MnMgN2 (#166); r2SCAN meta-GGA; abs(CQ) for Mn 2.97 MHz; highest Mn NQR frequency 0.834 MHz; principal EFG component Vzz at the N site -0.79 ×10²¹ V/m²; nitrogen electric field gradient (EFG) asymmetry parameter 0.11; abs(CQ) for N 0.390 MHz; highest N NQR frequency 0.303 MHz
Li2BaGeSe2S2 (C2); r2SCAN meta-GGA; abs(CQ) for Ba 14.8 MHz; highest Ba NQR frequency 7.45 MHz; principal EFG component Vzz at the Ge site 0.89 ×10²¹ V/m²; germanium electric field gradient (EFG) asymmetry parameter 0.96; abs(CQ) for Ge 4.22 MHz; highest Ge NQR frequency 0.647 MHz
BaNiNpSe3 (Cmcm); r2SCAN+rVV10; abs(CQ) for Ni 13.0 MHz; highest Ni NQR frequency 7.24 MHz
monoclinic TaBiBa2O6; r2SCAN meta-GGA; abs(CQ) for Bi 7.43 MHz; highest Bi NQR frequency 1.14 MHz; principal EFG component Vzz at the Ta site 1.47 ×10²¹ V/m²; tantalum electric field gradient (EFG) asymmetry parameter 0.80; abs(CQ) for Ta 113 MHz; highest Ta NQR frequency 22.6 MHz
AlY6Sb2 (#189); r2SCAN+rVV10; abs(CQ) for Sb 25.5 MHz; highest Sb NQR frequency 7.64 MHz
AuZr2Hf (#123); r2SCAN meta-GGA; abs(CQ) for Zr 1.13 MHz; highest Zr NQR frequency 0.340 MHz
Cs3Rb2KF6 (C2/m); r2SCAN meta-GGA; abs(CQ) for K 1.10 MHz; highest K NQR frequency 0.552 MHz
AlNaSe2 (#140); r2SCAN meta-GGA; abs(CQ) for Al 3.09 MHz; highest Al NQR frequency 0.926 MHz; principal EFG component Vzz at the Se site -12.0 ×10²¹ V/m²; selenium electric field gradient (EFG) asymmetry parameter 0.81
ZrHf4Sc3N8 (#166); r2SCAN meta-GGA; abs(CQ) for Zr 0.183 MHz; highest Zr NQR frequency 0.055 MHz
CrZnRb2S4 (#70); r2SCAN+rVV10; abs(CQ) for Zn 7.74 MHz; highest Zn NQR frequency 2.28 MHz; principal EFG component Vzz at the Cr site 0.27 ×10²¹ V/m²; chromium electric field gradient (EFG) asymmetry parameter 0.51; abs(CQ) for Cr 0.965 MHz; highest Cr NQR frequency 0.503 MHz
ZnNiV (#107); r2SCAN meta-GGA; abs(CQ) for Ni 1.09 MHz; highest Ni NQR frequency 0.570 MHz; principal EFG component Vzz at the Zn site -2.30 ×10²¹ V/m²; zinc electric field gradient (EFG) asymmetry parameter 0.07; abs(CQ) for Zn 6.78 MHz; highest Zn NQR frequency 2.03 MHz
C17H10BrNO3 (#2); r2SCAN+rVV10; abs(CQ) for Br 556 MHz; highest Br NQR frequency 279 MHz
GaZr2Sb3 (#115); r2SCAN meta-GGA; abs(CQ) for Ga 45.0 MHz; highest Ga NQR frequency 22.5 MHz
InNi4U (#216); r2SCAN meta-GGA; abs(CQ) for In 4.38 MHz; highest In NQR frequency 0.730 MHz
MoTiAs (#189); r2SCAN meta-GGA; abs(CQ) for Mo 1.84 MHz; highest Mo NQR frequency 0.549 MHz
TiGeAs (P4/nmm); r2SCAN meta-GGA; abs(CQ) for Ge 54.3 MHz; highest Ge NQR frequency 9.05 MHz; principal EFG component Vzz at the As site 3.87 ×10²¹ V/m²; arsenic electric field gradient (EFG) asymmetry parameter 0.00; abs(CQ) for As 29.1 MHz; highest As NQR frequency 14.5 MHz
MgAlO5P (#14); r2SCAN meta-GGA; abs(CQ) for Al 5.45 MHz; highest Al NQR frequency 1.55 MHz; principal EFG component Vzz at the P site 1.36 ×10²¹ V/m²; phosphorus electric field gradient (EFG) asymmetry parameter 0.10
Li2ThCl8 (C2/m); r2SCAN+rVV10; abs(CQ) for Th 1661 MHz; highest Th NQR frequency 495 MHz
Sc3Hf2Co2 (C2/m); r2SCAN meta-GGA; abs(CQ) for Co 68.2 MHz; highest Co NQR frequency 14.0 MHz
ZnTlSbCl6 (#149); r2SCAN+rVV10; abs(CQ) for Cl 19.1 MHz; highest Cl NQR frequency 10.0 MHz
Au4MnHf (#12); r2SCAN meta-GGA; abs(CQ) for Mn 5.94 MHz; highest Mn NQR frequency 1.61 MHz
BaMn2(PO4)2 (I41/acd); r2SCAN+U; abs(CQ) for Mn 20.6 MHz; highest Mn NQR frequency 6.14 MHz; principal EFG component Vzz at the P site 0.59 ×10²¹ V/m²; phosphorus electric field gradient (EFG) asymmetry parameter 0.41
Cu2S2O7 (C2/c); r2SCAN meta-GGA; abs(CQ) for S 11.4 MHz; highest S NQR frequency 5.88 MHz
Pu3NaK2O12 (#166); r2SCAN+U; abs(CQ) for Na 0.246 MHz; highest Na NQR frequency 0.123 MHz